First-principles data

| Compound | Symmetry | System | Method | Remark | Result |
|---|---|---|---|---|---|
| sodium gallate (NaGaO2) | I-42d, #122 | - | PBEsol | - | formation energy -1.9 eV per atom |
| Ag1 In2 Sc3 Se8 | R3m, #160 | - | DD-RSH-CAM+SOC | - | calculated band gap 0.8 eV |
| NbCo5 | F-43m | at 6 GPa | r2SCAN+rVV10 | - | volume 12 Å³ per atom |
| Ba1 Ga1 H5 | P21, #4 | - | PBEsol | without LO-TO splitting | highest zone-center phonon 1914 cm⁻¹ |
| Mo1 Nb2 W1 | P4/mmm, #123 | - | r2SCAN | - | lattice constant a 3.220 Å; lattice constant c 6.461 Å; density 11.54 g/cm³; mean distance to the nearest neighbour 2.790 Å |
| RuIrGeSi | P4mm | - | LDA | - | density of states within about 0.2 eV of the Fermi level 0.481 states/eV per atom; mean Fermi velocity 4.900 10⁵ m/s |
| Bi1 Ti1 Zr1 | I4/mmm, #139 | - | r2SCAN+SOC | - | volume 22 Å³ per atom |
| Pt1 S3 Se1 W1 | Cm, #8 | - | rVV10 | - | lowest optical phonon at the zone centre (negative if imaginary) 47.70 cm⁻¹ |
| HfNi2Si2 | I4/mmm | - | PET-OMAD-S (machine-learned potential) | - | elastic constant C44 90.65 GPa; Poisson's ratio (Hill average) 0.327; longitudinal speed of sound in a polycrystal 5.503 km/s; transverse speed of sound in a polycrystal 2.790 km/s; elastic Debye temperature 393.4 K |
| O4 Sb1 Sc1 | Cmmm, #65 | -0.8% [010] uniaxial strain | r2SCAN | - | lowest optical phonon at the zone centre (negative if imaginary) 119.9 cm⁻¹; mean lattice thermal conductivity at 300 K 37.59 W/(m K); mean lattice thermal conductivity at 300 K with a single isotope of each element 37.82 W/(m K) |
| Ba2 Ni1 Si3 | Pmm2, #25 | - | PBEsol | - | formation energy -0.5 eV per atom |
| Cs2GeCl5I | I4mm | - | r2SCAN | - | calculated smallest direct gap 1.494 eV |
| Mg1 N2 Zr1 | I41/amd, #141 | biaxially strained by -2% in the (001) plane | r2SCAN | - | calculated band gap 1.0 eV |
| scandium(III) telluride (Sc2Te3) | P21/m, #11 | - | revTPSS | doubtful: it includes the strain energy of another functional's geometry | formation energy -1.3 eV per atom |
| Li2Ga2SeSTe2 | P1 | - | TASK | - | hole mass (harmonic mean over directions) 0.586 m_e |
| Mo9 Ta2 Ti1 | Immm, #71 | - | LDA | - | density of states within about 0.4 eV of the Fermi level 0.560 states/eV per atom |